AgBS2 [No. 15], (001) facet, 4.6 Å film
functional: LDA
E_vac − E_CBM: 4.1 eV

SnSeTe [Pnma], (010) surface, 8.0 Å film
functional: PBEsol
IP: 4.9 eV

In4Sn5 [No. 12], (010) facet, 9.6 Å film
functional: HSEsol
remark: doubtful: it includes the strain energy of another functional's geometry
specific surface energy: 0.5 J m⁻²

ZnO [R3m], (11-20) surface, 9.7 Å film
functional: r2SCAN+D3(BJ)-ATM
specific surface energy: 1.3 J m⁻²

AgCu2Ga2 [P4/mbm], Zn substituting for Cu, 1 in 12
functional: HSE06
density of electronic states g(E) within roughly 0.4 eV on either side of the Fermi level: 0.170 states/eV per atom

Rb2TeAt6 [I4/m], (101) surface, 20.2 Å film
functional: HSE06
computed band-gap energy: 1.7 eV

BaSrRhGe [R3m]
functional: PBEsol
average volume per atom: 34 Å3/atom

TaCl3Br [No. 71], Se_Br center, 1 in 8
functional: HSE06+D3(BJ)
computed largest spacing between adjacent energy levels near the Fermi level: 1.559 eV
computed HOMO-LUMO energy gap ΔEHL: 1.559 eV
total magnetic moment per cell: 1 Bohr magnetons
largest atomic spin magnetic moment: 0.367 Bohr magnetons